Simulation summary

## RhH (Fm-3m), (111) surface, ending in half a plane of H over Rh
r2SCAN meta-GGA results
γ_surf: 1.27 J/m²

## rhombohedral Bi2Ge3Te6 (R3m, No. 160), (0001) slab, Te termination above Bi, Te, Bi, Te, Ge, Te and Ge
r2SCAN+rVV10 results
work function: 3.93 eV

## monoclinic BaYF5 (C2/c, No. 15), (010) slab, 2 F termination above Ba, from the bulk band edges
r2SCAN meta-GGA results
VBM depth below vacuum: 7.32 eV

## YAgSe2 (P212121)
r2SCAN with HSE06 band edges results
n-type doping limit (E_CBM − E_F): 1.14 eV

## TiNb3N4 (Pm-3m), (111) surface, ending in 4 N over TiNb3
r2SCAN meta-GGA results
work function: 5.55 eV

## AlN (aluminium nitride), La_i diffusion, q = +3
CCSD(T) embedded in RPA+ results
remark: In r2SCAN a form with the displaced host atom further from the guest, or the host further rearranged, lies up to 1.0 eV below the lowest compact form; r2SCAN's value in the smaller cell, where this and the later corrections are taken, differs from the larger cell's by 0.29 eV; this method missed its lab check
migration energy barrier E_m within the (0 0 1) plane: 1.77 eV

## Al2Te3 (P21/c)
r2SCAN+rVV10 results
calculated band gap energy E_g of the free-standing monolayer: 2.18 eV
calculated monolayer direct band gap: 2.30 eV
calculated energy gap of an isolated layer including spin–orbit effects: 2.09 eV

## rutile tin(IV) oxide (P42/mnm, No. 136), niobium at the tin position paired with indium at the tin position
HSE06 hybrid DFT results
total magnetization for charge state q = +1: 1 μB
total magnetization for charge state q = 0: 0 μB